Simulation summary

MS-B86bl predicts that AlGaHf$_2$In$_2$Ti$_2$ (space group Pmm2, #25) (remark: doubtful: it includes the strain energy of another functional's geometry) has a heat of formation of -0.35 eV atom⁻¹. rVV10 gives C12H16Cl2AuN4O8 (space group P-1) (remark: without LO-TO splitting) a highest optical phonon frequency at Γ of 3349 cm-1. PBEsol predicts that FeAl (space group Pnma) has a heat of formation of -0.26 eV atom⁻¹. Experimentally, FeAl (B2, Pm-3m) has a formation enthalpy of -50 kJ/mol. r2SCAN predicts that PbSe$_4$Zn$_3$ (space group R3m, #160) has a hole conductivity effective mass (directional harmonic mean) of 0.516 m₀. r2SCAN+D4 predicts that C$_4$H$_5$BrN$_2$O (space group P$\bar{1}$, #2) (at p = 3 GPa) (remark: doubtful) has an electron band mass of 2.28 m₀. HSE06 gives CrMo$_6$V (space group Cmmm, #65) a heat of formation of 0.11 eV atom⁻¹. PBEsol predicts that Hf$_3$OPb (space group Cmcm, #63) (under biaxial strain of -2% in the (010) plane) has a cell volume per atom of 17.6 Å^3/atom. PBEsol predicts that AlCu$_6$Ti$_5$ (space group Immm, #71) (remark: without LO-TO splitting) has a highest optical phonon frequency at Γ of 322 cm-1. rVV10 predicts that C10H10Ru (space group Pnma) has a hole conductivity effective mass (directional harmonic mean) of 4.206 m₀. rVV10 predicts that CO$_2$ (carbon dioxide) (space group Cmce, #64) (at p = 1 GPa) has a frequency of the lowest Γ-point optical mode (negative values denote imaginary frequencies) of 66.33 cm-1. PBEsol predicts that Ba2CuP2 (space group Cmc21) has a cell volume per atom of 28.2 Å^3/atom. HSE06 gives TaGeW2Si2 (space group Amm2) (on the lattice of HfGeW2Si2) an average DOS within approximately ±0.2 eV of the Fermi level of 0.454 states/eV per atom. HSE06 gives Cu$_2$GeHgSe$_3$Te (space group Aem2, #39) a computed E$_{gap}$ of 0.34 eV. PBEsol gives GaMn$_4$Nb$_4$Ni$_4$Zn$_3$ (space group P$\bar{4}$3m, #215) a Poisson's ratio (Hill) of 0.373, a longitudinal wave velocity of the polycrystalline aggregate of 5.652 km s⁻¹, a transverse acoustic velocity v$_T$ in polycrystalline form of 2.541 km s⁻¹ and an elastic Debye temperature θ$_D$ of 364.6 K. r2SCAN gives MnPt$_6$Zn$_5$ (space group Immm, #71) (remark: not the ground state) an incompressibility of 193 GPa. PBEsol gives CN$_3$Ti$_4$ (space group Cmmm, #65) (+0.8% uniaxial strain parallel to [010]) a cell volume per atom of 9.5 Å^3/atom.